DFT results

Within DFT-r2SCAN, Au3GeBi in Imma is found to have a density of electronic states at εF of 0.32 per eV per atom.
BaPd2GeAs in I4/mmm was studied in DFT-r2SCAN, where its density of electronic states at εF equals 0.38 per eV per atom.
Ta3PdAu in I4mm was studied in DFT-r2SCAN, where its density of electronic states at εF equals 0.54 per eV per atom.
Ca2SnBi in P4/mmm was studied in r²SCAN+rVV10, where its density of electronic states at εF equals 0.37 per eV per atom.